hydroxylated (0001) surface of α-Al$_{2}$O$_{3}$ with a bridging OH density of 15.3 nm⁻², Ti atom (in ClTi; bonded to Cl, and to 3 O of the surface) of the adsorbed product of the step O-H* + (O)2TiCl2* → (O)3TiCl* + HCl (earlier: TiCl4 binds at O-H and loses Cl as HCl, then the grafted group loses Cl as HCl to another O-H), adsorbate coverage of 0.73 per nm²
functional: r²SCAN ΔSCF on r²SCAN+rVV10 geometries
remark: not checked against measurements; the product may have lower forms; less sure for a transition metal in a compound
Ti 2p3/2 binding-energy shift excluding final-state relaxation, relative to Ti coordinated to 4 Cl in gaseous TiCl$_{4}$: -3.02 eV